{"compound": "bare monoclinic HfO2(001)", "system": "surface O atom (bonded to 2 Hf, and to C of the adsorbate; level with the adsorbate-free surface's top heavy atom) beside intact adsorbed hexafluorobutadiene, coverage 0.95 per nm²", "method": "r²SCAN on r²SCAN+rVV10 geometries", "remark": "the surface is metastable, as it has a lower form; at best metastable, as a reacted form is lower; a bond of the surface opens", "O Bader charge (ground state) [e]": -1.30, "Bader charge of O with the core hole (hole charge included) [e]": -0.76}
{"compound": "4H-silicon carbide", "space_group": "P63mc, #186", "system": "complex formed by oxygen substituting for carbon and a hydrogen interstitial defect, 4H polytype, charge -1, on the C site with 4 Si at 1.89 Å, atom: O with 2 Si at 1.63 to 1.70 Å, part of the defect", "method": "DFT-r2SCAN", "net Bader charge on O in the ground state [e]": -1.66}
{"compound": "rutile germania", "system": "iridium substituting for germanium, defect charge of -1", "method": "DFT-r2SCAN", "O Bader charge averaged over 6 atoms located 2.0 Å from the center of the defect [e]": -1.21, "Ge Bader charge averaged over 2 atoms located 2.9 Å from the center of the defect [e]": 2.59, "O Bader charge averaged over 4 atoms located 3.3 Å from the center of the defect [e]": -1.29, "Ge Bader charge averaged over 3 atoms located 3.4 Å from the center of the defect [e]": 2.58}
{"compound": "hydroxylated α-Al2O3 (0001) facet with bridge-bonded OH at a surface concentration of 15.3/nm²", "system": "O atom (in a molecule with no bond to the surface; bonded to C and Si; accepting an H bond from O; one of 3 alike) of intact adsorbed SiPh(OMe)3, θ = 0.73 nm⁻²", "method": "r²SCAN on r²SCAN+rVV10 geometries", "O Bader charge (ground state) [e]": -1.39, "Bader charge of O with the core hole (hole charge included) [e]": -0.79, "ΔN_Bader of the adsorbate (core-hole state minus ground state, overestimates charge transfer)": 0.07, "CLS_max − CLS_min for O 1s over like atoms (initial state) [eV]": 0.18}
{"compound": "α-cristobalite SiO2(101) with 4.9 single silanols per nm²", "system": "O atom (in a molecule with no bond to the surface; bonded to H and Si; accepting 2 H bonds from O, donating an H bond to O) of intact adsorbed SiMe3(OH), coverage 0.61 per nm²", "method": "r²SCAN on r²SCAN+rVV10 geometries", "O Bader charge (ground state) [e]": -1.46, "Bader charge of O with the core hole (hole charge included) [e]": -0.86, "ΔN_Bader of the adsorbate (core-hole state minus ground state, overestimates charge transfer)": 0.13}
{"compound": "HfSiO4", "space_group": "I41/amd", "system": "Y on Hf's site next to interstitial H, charge 0", "method": "DFT-r2SCAN", "Bader effective charge of an individual O atom at a distance of 2.9 Å from the defect center [e]": -1.50, "Bader effective charge of an individual O atom at a distance of 3.0 Å from the defect center [e]": -1.50, "Bader effective charge of an individual Hf atom at a distance of 3.1 Å from the defect center [e]": 2.73, "O Bader charge averaged over 2 atoms located 3.2 Å from the center of the defect [e]": -1.49, "Bader effective charge of an individual O atom at a distance of 3.3 Å from the defect center [e]": -1.50, "Bader effective charge of an individual O atom at a distance of 3.5 Å from the defect center [e]": -1.49}
{"compound": "HfZrO4", "space_group": "Pc", "system": "Al on Zr's site next to Y on Hf's site, polar orthorhombic phase, Hf and Zr in alternate (001) planes, charge -2", "method": "DFT-r2SCAN", "Bader effective charge of an individual O atom at a distance of 3.9 Å from the defect center [e]": -1.34, "Bader effective charge of an individual O atom at a distance of 4.1 Å from the defect center [e]": -1.36, "Bader effective charge of an individual Hf atom at a distance of 4.6 Å from the defect center [e]": 2.64, "Bader effective charge of an individual Zr atom at a distance of 4.6 Å from the defect center [e]": 2.66}
{"compound": "hydroxylated hexagonal La2O3(0001), with 10.0 OH per nm²", "system": "O atom (bonded to H and C, and to La of the surface; accepting 2 H bonds from O, donating an H bond to O) of intact adsorbed iPrOH, coverage 0.83 per nm²", "method": "r²SCAN on r²SCAN+rVV10 geometries", "remark": "one of several forms of this termination; the surface is metastable, as it has a lower form; a little less sure, as it converged slowly", "Bader charge of O with the core hole (hole charge included) [e]": -0.75, "ΔN_Bader of the adsorbate (core-hole state minus ground state, overestimates charge transfer)": 0.18}
{"compound": "orthorhombic Hf0.5Zr0.5O2 between TiN(111) electrodes with 5.6 more O per nm²", "system": "O atom (bonded to 2 Zr at 2.14 to 2.18 Å and 2 Hf at 2.18 to 2.19 Å; 2.8 Å from the defect's centre; 4.3 Å into the orthorhombic Hf0.5Zr0.5O2 from the electrode's outer plane that the polarization points towards) at an O vacancy (1.5 Å outside the electrode's outer plane that the polarization points towards) in a stack", "method": "DFT-r2SCAN", "remark": "one small model of the interface; the oxide has a head-to-head domain wall; includes a wider rearrangement of the stack; atoms move off their sites", "O Bader charge (ground state) [e]": -1.38, "number of electrons gained by the core-ionized atom in bands within ~1 eV of EF": 0.00}
{"compound": "monoclinic zirconium dioxide", "space_group": "P21/c, #14", "system": "complex formed by niobium substituting for zirconium and a hydrogen interstitial defect, charge 0, atom: O with 1 Nb at 1.96 Å and 2 Zr at 2.11 to 2.22 Å, 2.0 Å from the defect", "method": "DFT-r2SCAN", "net Bader charge on O in the ground state [e]": -1.24, "Bader charge difference Δq of O (defective minus pristine crystal) [e]": 0.06}
{"compound": "(0001) face of AlN with three quarters of its outermost aluminum atoms bound to OH and the remainder to H2O", "system": "surface O atom (bonded to H and Al, and to Hf of the adsorbate; donating an H bond to O; 0.1 Å above the adsorbate-free surface's top heavy atom) beside intact adsorbed Hf(NMe2)4, θ = 1.00 nm⁻²", "method": "r²SCAN on r²SCAN+rVV10 geometries", "remark": "the slab has an unscreened polarization field; the surface is metastable, as it has a lower form; at best metastable, as a reacted form is lower", "O Bader charge (ground state) [e]": -1.51, "Bader charge of O with the core hole (hole charge included) [e]": -0.92}
{"compound": "fluorinated ZnO(10-10) (wurtzite) with F at 11.9 per nm²", "system": "surface O atom (bonded to 4 Zn; 1.7 Å below the adsorbate-free surface's top heavy atom) beside reacted HBr (split into Br (on Zn) and H (on O)), θ = 0.75 nm⁻²", "method": "r²SCAN on r²SCAN+rVV10 geometries", "remark": "the surface is metastable, as it has a lower form; other products may be lower", "O Bader charge (ground state) [e]": -1.24, "Bader charge of O with the core hole (hole charge included) [e]": -0.78}
{"compound": "rhombohedral LAO", "space_group": "R-3c, #167", "system": "complex formed by magnesium substituting for aluminum and silicon substituting for aluminum, charge 0, atom: O with 1 Si at 1.75 Å, 1 Mg at 2.06 Å and 4 La at 2.53 to 2.86 Å, 1.7 Å from the defect", "method": "DFT-r2SCAN", "net Bader charge on O in the ground state [e]": -1.54, "Bader charge difference Δq of O (defective minus pristine crystal) [e]": 0.01}
{"compound": "amorphous InGaZnO4 with 6.9 OH groups/nm²", "system": "O atom (in ClH2OSi; bonded to H and Si; donating an H bond to O) of the adsorbed product of the step O-SiHCl2* + H2O → O-SiHCl(OH)* + HCl (earlier: SiHCl3 binds at O-H and loses Cl as HCl), θ = 0.86 nm⁻²", "method": "r²SCAN on r²SCAN+rVV10 geometries", "remark": "one small patch, and a learned potential made the glass; the surface is metastable, as it has a lower form; the product may have lower forms", "O Bader charge (ground state) [e]": -1.50, "Bader charge of O with the core hole (hole charge included) [e]": -0.85, "ΔN_Bader of the adsorbate (core-hole state minus ground state, overestimates charge transfer)": 0.17}
{"compound": "hydroxylated (010) surface of β-Ga2O3 with OH densities of 5.8 nm⁻² (terminal) and 5.8 nm⁻² (bridging)", "system": "surface O atom (bonded to H and Ga, and to Ga of the adsorbate; donating an H bond to O; 0.5 Å below the adsorbate-free surface's top heavy atom; one of 2 alike) beside the adsorbed product of the step O-H* + O-GaMe2* → (O)2GaMe* + CH4 (earlier: GaMe3 binds at O-H and loses Me as CH4), θ = 0.73 nm⁻²", "method": "r²SCAN on r²SCAN+rVV10 geometries", "remark": "the product may have lower forms", "O Bader charge (ground state) [e]": -1.35, "Bader charge of O with the core hole (hole charge included) [e]": -0.84}
{"compound": "bare TiN(100) surface", "system": "O atom (bonded to C and Si, and to Ti of the surface; O-C 1.41 Å, O-Si 1.83 Å, O-surface Ti 2.07 Å; one of 2 alike) of intact adsorbed Si(nPr)(OMe)3, θ = 0.56 nm⁻²", "method": "r²SCAN on r²SCAN+rVV10 geometries", "O Bader charge (ground state) [e]": -1.35, "CLS_max − CLS_min for O 1s over like atoms (initial state) [eV]": 0.10}
{"compound": "amorphous HfO2 film with TiN(111) top and bottom electrodes and 5.2 × 10¹⁴ cm⁻² of extra oxygen", "system": "O atom (bonded to 2 Hf at 2.19 to 2.29 Å and 3 Ti at 2.21 to 2.38 Å; 1.4 Å outside the electrode's outer plane) in a stack", "method": "DFT-r2SCAN", "remark": "one small model of the interface; the stack has a lower, rebuilt form", "O Bader charge (ground state) [e]": -1.42}
{"compound": "cubic scandia", "space_group": "Ia-3, #206", "system": "complex formed by magnesium substituting for scandium and a vacant oxygen site, net charge -1, on the scandium lattice site with 6 Sc–O bonds of 2.12 Å", "method": "DFT-r2SCAN", "remark": "leaves out electrons in basins with no nucleus", "Bader effective charge of an individual O atom at a distance of 3.3 Å from the defect center [e]": -1.40, "Bader effective charge of an individual O atom at a distance of 3.4 Å from the defect center [e]": -1.39, "Bader effective charge of an individual Sc atom at a distance of 3.5 Å from the defect center [e]": 2.06, "Bader effective charge of an individual O atom at a distance of 3.5 Å from the defect center [e]": -1.40, "Bader effective charge of an individual Sc atom at a distance of 4.0 Å from the defect center [e]": 2.06, "Bader effective charge of an individual Sc atom at a distance of 4.1 Å from the defect center [e]": 2.06}
{"compound": "amorphous Al2O3 film with TaN(001) top and bottom electrodes and 4.8 × 10¹⁴ cm⁻² of extra oxygen", "system": "O atom (bonded to 1 Ta at 1.86 Å and 1 Al at 1.91 Å with an angle of 109°; bonded to the added Ta; 4.1 Å into the amorphous Al2O3 from the electrode's outer plane) at Ta on Al's site (2.4 Å into the amorphous Al2O3 from the electrode's outer plane) in a stack", "method": "DFT-r2SCAN", "remark": "one small model of the interface; the stack has a lower, rebuilt form", "O Bader charge (ground state) [e]": -1.36, "number of electrons gained by the core-ionized atom in bands within ~1 eV of EF": 0.01}